formula & space group & system & method & remark & result \\
\hline
SnGa₆Ag₈ & R3̄ & - & r2SCAN & - & dNN(Ag–Ga) 2.67 Å; dNN(Ag–Ag) 2.84 Å; dNN(Ag–Sn) 3.00 Å \\
CdTl₂K₂Cl₆ & C2/m & - & r2SCAN+rVV10 shifted to the HSE06 gap & - & E_onset (direct absorption, α = 1/μm) 4.67 eV; calculated onset energy in excess of the band gap Eg 0.22 eV; E_onset (direct absorption, α = 10/μm) 5.08 eV; optical absorption coefficient for vertical transitions at a wavelength of 589 nm 0.00 per μm; ideal solar cell efficiency η (thickness L = 0.5 μm, direct absorption) 0.0 % \\
C12H10N2O5Pb & Cc & - & r2SCAN+rVV10 & - & EFG Vzz (Pb) -11.8 ×10²¹ V/m²; asymmetry parameter η of the Pb EFG tensor 0.33 \\
PuBiCs₂O₆ & Fm3̄m & - & r2SCAN+U & - & magnetic moment 0.00 Bohr magnetons per atom \\
FeNbSi & Pnma & - & r2SCAN & - & number of electrons in occupied 4d states per Nb atom 4.5; centroid of the occupied Nb 4d PDOS (EF = 0) -2.75 eV; number of electrons in occupied 3d states per Fe atom 6.8; centroid of the occupied Fe 3d PDOS (EF = 0) -2.81 eV; number of electrons in occupied 3p states per Si atom 3.0; centroid of the occupied Si 3p PDOS (EF = 0) -3.96 eV \\
NaZnPOS3 & P1 & - & HSE06 & - & calculated Eg^dir 4.55 eV; calculated band gap with SOC 4.40 eV \\
Al₄PdY & Cmcm & - & r2SCAN & - & color coordinate L* 81; CIELAB red-green coordinate a* 1; yellowness (b*) -1; CIE 1976 a,b chroma 2 \\
ZrAl3-type Pd3In & I4/mmm & - & r2SCAN & metallic, and in good metals electrons carry most of the heat & electronic thermal conductivity from the Wiedemann–Franz law at 300 K 85 W m⁻¹ K⁻¹; K/μ 3.01; longitudinal wave velocity 4.54 km s⁻¹; shear wave velocity 2.18 km s⁻¹; mean sound velocity vm 2.45 km s⁻¹; TD 290 K; κph,min 0.78 W m⁻¹ K⁻¹ \\
Sn₃Rh₄LaSr₂ & P4̄m2 & - & r2SCAN & - & real part of the relative permittivity at 633 nm 4.8; imaginary part of the relative permittivity at 633 nm 15 \\
SnMgP₂O₇ & P1̄ & - & r2SCAN & - & compression modulus 58 GPa \\
InNpSnCl6 & P-31c & - & r2SCAN+rVV10 & - & m*_DOS (electrons) 13 m_e; 300 K effective density of conduction-band states NC 1.2e+21 cm⁻³; energy separation to the next conduction band of the same spin 0.00 eV; energy separation to the opposite-spin conduction band minimum 0.60 eV; hole effective mass mh* 37 m_e; hole density-of-states effective mass 12 m_e \\
Ca2Ni16Zn & R3m & - & r2SCAN & - & E_form -0.07 eV/atom \\
AlAg₅ & Pmmn & - & r2SCAN & - & E_form -0.02 eV/atom \\
Pd₂RbO₃ & R3̄m & - & r2SCAN & - & calculated energy band gap 0.70 eV \\
RaH₂SiP₄O₁₄ & P1̄ & - & r2SCAN & - & average Ra Bader charge 1.77 e; average H Bader charge 0.68 e; average Si Bader charge 3.39 e; average P Bader charge 3.90 e; average O Bader charge -1.58 e \\
Ca₂Rb₃F₇ & I4/mmm & - & r2SCAN shifted to the HSE06 gap & - & static refractive index n(0) 1.43; high-frequency dielectric constant 2.04; RI at 589 nm 1.43; zero-frequency electronic birefringence Δn(0) 0.002; birefringence at 589 nm 0.002; νd 99 \\
Cu₄PtNb & F4̄3m & - & r2SCAN & - & EFG Vzz (Nb) 0.00 ×10²¹ V/m²; EFG Vzz (Pt) 0.00 ×10²¹ V/m²; EFG Vzz (Cu) -4.28 ×10²¹ V/m²; asymmetry parameter η of the Cu EFG tensor 0.00; Cu quadrupolar coupling constant CQ (absolute value) 22.7 MHz; highest Cu NQR frequency 11.4 MHz \\
Ca2Ni3RuSi4 & P-4m2 & 99Ru Mössbauer spectrum & r2SCAN & - & Ru Mössbauer isomer shift with respect to ruthenium metal -0.19 mm/s; quadrupolar coupling constant at the Ru nucleus 0.22 mm/s; EFG Vzz (Ru) 2.79 ×10²¹ V/m²; asymmetry parameter η of the Ru EFG tensor 0.00 \\
PtOsTi₂Sb₂ & I4̄2d & - & r2SCAN shifted to the HSE06 gap & - & calculated onset energy in excess of the band gap Eg 0.33 eV; E_onset (direct absorption, α = 10/μm) 2.22 eV; optical absorption coefficient for vertical transitions at a wavelength of 589 nm 6.1 per μm; ideal solar cell efficiency η (thickness L = 0.5 μm, direct absorption) 19.6 % \\
Cr(N2H5)2(SO4)2 & P-1 & - & r2SCAN+rVV10 & - & magnetic moment 0.00 Bohr magnetons per atom \\
AlLa₁₄Ca & P4/mmm & - & r2SCAN & - & compression modulus 23 GPa \\
Rh₂Zr₁₃ & P1̄ & - & r2SCAN & - & DOS at EF 1.06 per eV per atom \\
MnTl₂RbCl₅ & I4/mcm & - & r2SCAN with spin–orbit coupling & - & magnetocrystalline anisotropy K 0.021 MJ/m³; E_MCA 0.033 meV per magnetic atom \\
Au(SeH)Se & C2/m & - & r2SCAN+rVV10 & - & color coordinate L* 71; CIELAB red-green coordinate a* 3; yellowness (b*) 6; CIE 1976 a,b chroma 6 \\
Mg₄CsSbP₂ & P4/mmm & - & r2SCAN+rVV10 & - & energy spacing of the two uppermost valence bands 0.00 eV \\
Bi₂La₄SbTe & P2/m & - & r2SCAN+rVV10 & - & ħω_p (intraband, unscreened) 3.02 eV; first (lowest) plasmon energy 0.85 eV; width of the transparency window above the plasmon 0.27 eV; solar absorptance of an opaque sample 63 %; daylight transmittance of a 10 nm film 39 %; width of the hyperbolic region 0.00 eV \\
C₉H₁₃Cl₂NO₂ & P2₁ & - & r2SCAN+rVV10 & - & dNN(C–H) 1.09 Å; dNN(C–O) 1.21 Å; dNN(C–N) 1.34 Å; dNN(C–C) 1.49 Å; dNN(C–Cl) 1.78 Å \\
GaNa₂RbI₄ & P2/m & - & r2SCAN+rVV10 & - & me* along b 0.40 m_e; electron effective mass along the c axis 0.41 m_e; electron effective mass perpendicular to the bc plane 2.5 m_e \\
Ba₂CmMoO₆ & P1̄ & - & HSE06 & - & maximum magnitude of the sphere-integrated Cm moment 6.33 Bohr magnetons; magnitude of the largest Mo magnetic moment within atomic spheres 0.50 Bohr magnetons \\
Mg3Pt12Sn & P4/mmm & - & r2SCAN & - & dNN(Mg–Pt) 2.77 Å; dNN(Pt–Pt) 2.77 Å; dNN(Pt–Sn) 2.79 Å \\
C₈H₁₂ClCu & P1̄ & - & r2SCAN+rVV10 & - & K/μ 2.18; longitudinal wave velocity 3.15 km s⁻¹; shear wave velocity 1.68 km s⁻¹; mean sound velocity vm 1.87 km s⁻¹; TD 266 K; κph,min 0.82 W m⁻¹ K⁻¹ \\
CuPt₄W & C2/m & - & r2SCAN & - & volume per atom 14.8 A^3/atom \\